DFT results

* ZrO2 (space group P42/nmc), Nb on Zr's site: HSE06 (remark: this charge state isn't settled) distance from the Nb atom to its nearest neighbour, O (charge -3) 2.11 Å, displacement of the Nb atom from the lattice site (charge -3) 0.47 Å
* normal spinel magnesium aluminate, substitutional niobium on the aluminum site: HSE06 distance from the Nb atom to its nearest neighbour, O (charge -1) 2.18 Å, displacement of the Nb atom from the lattice site (charge -1) 0.01 Å
* wurtzite beryllium oxide (space group P63mc, #186), substitutional niobium on the beryllium site: r2SCAN distance from the Nb atom to its nearest neighbour, O (charge +3) 1.84 Å, displacement of the Nb atom from the lattice site (charge +3) 0.18 Å, distance from the Nb atom to its nearest neighbour, O (charge +2) 1.85 Å, displacement of the Nb atom from the lattice site (charge +2) 0.23 Å, distance from the Nb atom to its nearest neighbour, O (charge +1) 1.95 Å, displacement of the Nb atom from the lattice site (charge +1) 0.24 Å
* rhombohedral lanthanum aluminate, substitutional niobium on the lanthanum site: DD-RSH-CAM distance from the Nb atom to its nearest neighbour, O (charge +2) 1.98 Å, displacement of the Nb atom from the lattice site (charge +2) 0.59 Å, distance from the Nb atom to its nearest neighbour, O (charge +1) 2.04 Å, displacement of the Nb atom from the lattice site (charge +1) 0.83 Å, distance from the Nb atom to its nearest neighbour, O (charge 0) 2.09 Å, displacement of the Nb atom from the lattice site (charge 0) 0.79 Å